Formula & Symmetry & Theory & Heat of formation [eV atom⁻¹] \\
\hline
RuBi$_2$O$_7$ & No. 99 & r2SCAN+rVV10 & -0.90 \\
NiCo & No. 227 & r²SCAN & 0.02 \\